[r2SCAN+U] rhombohedral CaMnC2O6 [R-3, rhombohedral]: rms displacement at 298 K (Ca, c) = 0.090 Å, rms displacement at 298 K (Ca, perpendicular to c) = 0.094 Å, rms displacement at 298 K (Mn, c) = 0.093 Å, rms displacement at 298 K (Mn, perpendicular to c) = 0.087 Å, rms displacement at 298 K (C, c) = 0.092 Å, rms displacement at 298 K (C, perpendicular to c) = 0.083 Å
[HSE06 + SOC] MgB2C2 [Pnnm], holes: Seebeck coefficient at 300 K (doping 1e+18 per cm³) = 494 μV/K, Seebeck coefficient at 300 K (doping 1e+19 per cm³) = 299 μV/K, Seebeck coefficient at 300 K (doping 1e+20 per cm³) = 129 μV/K, Seebeck coefficient at 300 K (doping 1e+21 per cm³) = 45 μV/K
[PBEsol + SOC] tetragonal Pt5Pd2Zr [I4/mmm, tetragonal]: resistivity rise at 300 K = 0.35 % per K, resistivity at 77 K = 6.8 μΩ cm, resistivity of 8nm wire along best of three axes at 300 K = 46 μΩ cm, current weighted mean free path at 300 K = 5.0 nm, Drude lifetime at 300 K = 13 fs, electronic thermal conductivity by Wiedemann Franz at 300 K = 19 W/(m K)
[r²SCAN] CsHSi2O5 [Pnma] (remark: has imaginary modes; without LO-TO splitting): highest zone-center phonon frequency = 1403 cm-1